Computed values

SnPb3C2Ge2 (Pmm2), -1.6% biaxial strain in the (001) plane
functional: r²SCAN
near-Fermi-level density of states (DOS, window half-width ≈ 0.2 eV): 0.251 states/eV per atom
ΔE vs. the undeformed cell: 3.831 meV/atom
avg. in-plane stress (+ = tension): -1.624 GPa

AgBO2 (C2/c)
functional: LDA
calculated minimum direct energy gap: 1.689 eV

CoPtSi2 (Pmn2_1)
functional: r²SCAN
average volume per atom: 13.3 A^3/atom

InGa6P7 (Imm2), +2.4% biaxial strain in the (001) plane
functional: GFN1-xTB (tight binding)
ΔE vs. the undeformed cell: 8.237 meV/atom
avg. in-plane stress (+ = tension): 2.350 GPa